Q: What does hybrid DFT (HSE06) give for β-Li2SO4 (space group P21/c)?
A: The electronic dielectric constant is 2.13, the lowest Γ-point optical vibrational wavenumber is 79 cm^-1 and the highest Γ-point phonon frequency including LO–TO splitting is 1252 cm^-1.

Task: estimate the DFT (r2SCAN) result for NiY2RaO5 (space group Immm).
Answer: atomic volume 14 Å3/atom

Task: estimate the Meep, on r2SCAN result for SnZnLa (space group P63/mmc).
Answer: wire-grid polarizer extinction ratio at 365 nm 28.2 dB and WGP transmission T (λ = 365 nm) 66 %

Q: What does DFT (r2SCAN) give for the (21-31) surface of AuPb (space group P63/mmc)?
A: The surface energy is 0.6 J/m2.

Q: What does Boltzmann equation in r2SCAN give for Sn2IF3 (space group C2221)?
A: The mean relative spectral width of the phonon modes at room temperature from Boltzmann transport theory at the r²SCAN level is 12.40 %.

Task: estimate the DFT (r2SCAN) result for Y4C2Cl5 (space group Immm).
Answer: formation enthalpy -1.9 eV/atom

Q: What does DFT (r2SCAN) give for the (130) surface of RbAlS3 (space group Cc)?
A: The surface energy is 0.2 J/m2.

Q: What does Boltzmann equation in r2SCAN give for Be2Si2As3P (space group C2)?
A: The Wigner coherence term as a fraction of the total lattice thermal conductivity at room temperature (r2SCAN, Boltzmann transport) is 0.05 %, the ratio of maximum to minimum directional lattice thermal conductivity at room temperature from the Boltzmann transport equation with the r2SCAN functional is 1.07, the lowest directional κ_L at room temperature (r2SCAN, phonon BTE) is 87.12 W/m-K, the mean phonon Γ/ω (r2SCAN, 300 K) is 0.3 % and the directionally averaged lattice thermal conductivity κ_L at room temperature from the r2SCAN phonon BTE is 90.82 W/m-K.

Q: What does DFT (r2SCAN) give for Ti7WN8 (space group Fm-3m)?
A: The bulk modulus is 309 GPa.

Q: What does the Boltzmann equation for a metal (r2SCAN, scaled by Ziman's formula, with PBEsol's spin-orbit correction) give for InTh2 (space group I4/mcm)?
A: The electrical resistivity due to phonon scattering at 77 K in the Ziman approximation, using r2SCAN with any correction for spin-orbit interaction is 12.26 μΩ cm.

Q: What does r2SCAN+DMFT at 600 K with no U on the anions, paramagnetic, from the conductivity under 0.5 eV give for Ti4CN3 (space group R-3m)?
A: The DMFT plasma frequency from the optical conductivity below 0.5 eV is 6.31 eV.

Q: What does the bands' velocities (r2SCAN, with PBEsol's spin-orbit correction) give for GaTa3Si (space group Cmmm)?
A: The ω_p (r2SCAN + SOC correction, if any) is 2.56 eV.

Task: estimate the r2SCAN, from the optical spectrum result for ZrLa4N4 (space group R-3m).
Answer: free-carrier plasma frequency ω_p 3.57 eV

Q: What does hybrid DFT (HSE06) give for Ba2MgB2O6 (space group R-3m)?
A: The calculated E_g^dir is 6.61 eV.

Task: estimate the DFT (r2SCAN) result for the (10-14) calcite-type aluminium orthoborate surface.
Answer: surface energy 1.1 J/m2

Task: estimate the DFT (r2SCAN) result for the (231) surface of TaMo4 (space group I4/m).
Answer: work function Φ 3.9 eV

Task: estimate the Boltzmann equation in r2SCAN+U result for V6CdCu9Rb2O26 (space group Pm) (remark: without scattering by spins).
Answer: κ_lat anisotropy ratio (max/min) at room temperature from BTE calculations using r2SCAN with a Hubbard U correction 1.95, lattice thermal conductivity along the least conductive direction at room temperature (BTE, r2SCAN+U) 0.66 W/m-K and r2SCAN+U direction-averaged lattice thermal conductivity κ_L at room temperature 1.04 W/m-K

Q: What does r2SCAN+U give for SrCu2Se2O6Cl2 (space group P21)?
A: The magnetic moment is 0.0 μB per atom.

Q: What does hybrid DFT (HSE06) give for SnTlLiO4 (space group Pmc21)?
A: The phonon thermal conductivity in the direction of highest conductivity at room temperature from HSE06 Boltzmann transport calculations is 7.78 W/m-K.

Task: estimate the r2SCAN+rVV10 result for Sr2AsCl (space group R-3m).
Answer: magnetic moment 0.0 μB per atom

Task: estimate the r2SCAN+rVV10 result for ScBi2S4Br (space group P21/m).
Answer: bulk modulus 26 GPa

Task: estimate the DFT (r2SCAN) result for WY6O12 (space group R-3).
Answer: formation enthalpy -3.6 eV/atom
When WY6O12 (R-3) is measured, the formation enthalpy is -6694 kJ/mol, or -3.6515 eV/atom.

Q: What does AMSET without the carriers' screening of phonons (r2SCAN's bands fitted to HSE06's, with spin-orbit coupling) give for Zn4TeS3 (space group Pmn21)?
A: The AMSET hole drift mobility at T = 600 K is 10 cm²/(V s), the (S²σ)_max for hole doping (AMSET, T = 600 K) is 5.7 μW/(cm K²), the p-type Seebeck coefficient S (10¹⁹ cm⁻³, 600 K, AMSET) is 382 μV K⁻¹, the maximum p-type thermoelectric figure of merit at 600 K (assumed κ_L) is 0.26, the AMSET hole mobility along the second-best axis at 600 K is 6 cm²/(V s) and the inverse hole lifetime due to polar phonons in the impurity-free crystal at 600 K is 177.9 per ps.

Task: estimate the DFT (r2SCAN) result for Zr2Ge (space group P-62m).
Answer: formation enthalpy -0.8 eV/atom